compound & system & theory & remark & result \\
\hline
an intermediate of the gas-phase ligand exchange Mo((CH3)3CN)2(N(CH3)2)2 + BH3 → MoH((CH3)3CN)2(N(CH3)2) + BH2N(CH3)2 & singlet, with both the old and the new bonds & ωB97X-D3(BJ) & - & B–N distance (bond formed in the reaction) 1.56 Å; B–N Mayer BO (bond made in the reaction) 0.74 \\
amorphous In-Zn oxide (In:Zn = 2:1) & O atom (bonded to 4 In; to 3 In without the defect; 3.88 Å from the defect) at an O vacancy (charge +2; the missing O was bonded to 3 In and 1 Zn; nearest metals Zn at 2.1 Å, In at 2.4 Å, In at 2.5 Å, In at 3.0 Å and Zn at 3.7 Å) & r2SCAN meta-GGA & such values missed their lab check; a learned potential made the glass; includes a lasting rearrangement of the glass; the sign means little, as η is near 1 & ¹⁷O NMR quadrupolar coupling parameter C_Q 1.78 MHz; quadrupolar asymmetry 0.91 \\
Pca2_1 Hf$_{0.5}$Zr$_{0.5}$O$_{2}$(111) ferroelectric capacitor with Rh(111) electrodes under short-circuit boundary conditions & 6 cation planes thick, ordered alloy, fcc Rh strained to fit the film, abrupt single-domain model, polarization counted from cubic fluorite, with 1 O added for each outermost cation at its top interface, polarized away from the top interface, planes counted from the interface that the polarization points away from & r2SCAN+rVV10 & not checked against measurements & Bader charge averaged over the cations in cation plane 1 2.66 e; Bader charge averaged over the cations in cation plane 2 2.67 e; Bader charge averaged over the cations in cation plane 3 2.67 e; Bader charge averaged over the cations in cation plane 4 2.67 e; Bader charge averaged over the cations in cation plane 5 2.67 e; Bader charge averaged over the cations in cation plane 6 2.55 e \\
α-tin monoxide & (H$_{i}$–Na$_{Sn}$) defect complex, charge 0, atom: Na with 4 O at 2.23 to 2.44 Å and 1 H at 2.34 Å, part of the defect & r2SCAN meta-GGA & - & net Bader charge on Na in the ground state 0.86 e \\